DFT results

Calculations on rhombohedral CdZnTe2(11-20) surface (space group No. 160) (8.9 Å film) with DFT (PBEsol) yield an electron affinity of 3.64 eV.

In the lab, SiO2 (phase not stated) shows an electron affinity of 0.9 eV. Calculations on tetragonal SiO2(1 1 0) surface (space group No. 82) (6.3 Å film) with DFT (PBE) yield an electron affinity of 4.71 eV.

With PBE+D3(BJ), we obtain for an atomically thin sheet of I-Cu2WS4 (3 layers) an electron affinity of 4.19 eV.

With DFT (r2SCAN), we obtain for the (100) surface of Cd5S2Se2Te (space group I-4m2) (6.5 Å film) an electron affinity of 3.96 eV.

With HSE06@PBE, we obtain for rhombohedral GeSi3(11-20) surface (space group No. 160) (15.5 Å film, hydrogen-capped) an electron affinity of 3.42 eV.

With DFT (PBEsol), we obtain for diamond cubic Si(0 0 1) surface (space group No. 227) (5.4 Å film, hydrogen-capped) an electron affinity of 3.45 eV.

With hybrid DFT (HSE06), we obtain for a sheet of PbBr2 (space group R-3m) (5 layers) an electron affinity of 4.09 eV.

With DFT (LDA), we obtain for an atomically thin sheet of MoSSe (remark: doubtful) an electron affinity of 4.00 eV.

Calculations on an atomically thin sheet of monoclinic Sn2S3Se (space group No. 12) (2 layers) with PBE+D3(BJ) yield an electron affinity of 5.13 eV.

With DFT (PBEsol), we obtain for rhombohedral Be3ZnS2Te2(11-20) surface (space group No. 160) (9.6 Å film) an electron affinity of 3.70 eV.

With r2SCAN+D3(BJ), we obtain for a sheet of HfZrSe4 (space group C2/m) (2 layers) an electron affinity of 5.11 eV.

Calculations on chalcopyrite Ga2PAs(1 1 0) surface (space group No. 122) (5.9 Å film) with HSE06@PBE yield an electron affinity of 4.69 eV.

As measured, MoS2 (P63/mmc) has an electron affinity of 4 eV. Calculations on an atomically thin sheet of 3R-MoS2 (space group No. 160) (5 layers) with PBE0@PBE (remark: doubtful) yield an electron affinity of 3.87 eV.

Calculations on an atomically thin sheet of monoclinic Sn2GeSSe5 (space group No. 8) (3 layers) with HSE06@PBE (remark: doubtful) yield an electron affinity of 5.38 eV.

Calculations on monoclinic SnGeO4(0 0 1) surface (space group No. 14) (9.8 Å film) with PBE+D3(BJ) yield an electron affinity of 6.63 eV.

Calculations on monoclinic Y2GaAlN4(0 1 0) surface (space group No. 8) (8.7 Å film) with DFT (PBEsol) yield an electron affinity of 2.16 eV.

Calculations on the (11-20) surface of AlVC2 (space group R3m) (4.9 Å film) with DFT (PBE) yield an electron affinity of 4.02 eV.

With rev-vdW-DF2, we obtain for an atomically thin sheet of rhombohedral GeSb2STe3 (space group No. 160) (1 layer) (remark: doubtful) an electron affinity of 4.27 eV.

With DFT (PBE), we obtain for tetragonal SnF2(0 0 1) surface (space group No. 92) (19.3 Å film) an electron affinity of 2.59 eV.

With DFT (PBE), we obtain for an atomically thin sheet of rhombohedral CdCl2 (space group No. 166) (3 layers) an electron affinity of 4.32 eV.

When the (10-10) surface of ZnO (P63mc) is measured, the electron affinity is 4.6 eV (single crystal, (10-10) face, sputtered and annealed, extrapolated to time zero after annealing, ARUPS). With DFT (LDA), we obtain for the (10-10) surface of wurtzite ZnO (space group P63mc) (8.5 Å film) an electron affinity of 5.22 eV.

With optB88-vdW, we obtain for rhombohedral Li4AuCuSb2(11-20) surface (space group No. 160) (11.3 Å film) an electron affinity of 3.60 eV.

Calculations on a sheet of BiBr3 (space group C2/m) (2 layers) with PBEsol+D3(BJ) yield an electron affinity of 4.30 eV.

In the lab, CaO (Fm-3m) shows an electron affinity of 0.8 eV (approximate). With DFT (PBE), we obtain for the (110) surface of rock-salt CaO (space group Fm-3m) (13.7 Å film) an electron affinity of 1.43 eV.

As measured, PbSe (Fm-3m) has an electron affinity of 4.2 eV. With SCAN, we obtain for rocksalt PbSe(0 0 1) surface (space group No. 225) (9.3 Å film) an electron affinity of 3.75 eV.

With DFT (PBEsol), we obtain for tetragonal Sr2TiSnO6(1 0 0) surface (space group No. 87) (5.6 Å film) an electron affinity of 2.44 eV.

Calculations on a sheet of AsPTe3 with DFT (r2SCAN) yield an electron affinity of 4.11 eV.

With DFT (PBE), we obtain for tetragonal LuNbO4(1 1 0) surface (space group No. 141) (7.6 Å film) an electron affinity of 3.63 eV.

With PBE+U, we obtain for monoclinic HfTiO4(1 0 0) surface (space group No. 12) (12.2 Å film) an electron affinity of 2.96 eV.

With DFT (PBEsol), we obtain for trigonal NbGaC2(11-20) surface (space group No. 164) (3.5 Å film) an electron affinity of 4.56 eV.

Calculations on rhombohedral In4GaP5(11-20) surface (space group No. 160) (6.1 Å film) with DFT (PBE) yield an electron affinity of 4.58 eV.

Calculations on the (101) surface of Bi2O2S (space group I4/mmm) (3.7 Å film) with HSE06@PBE yield an electron affinity of 3.25 eV.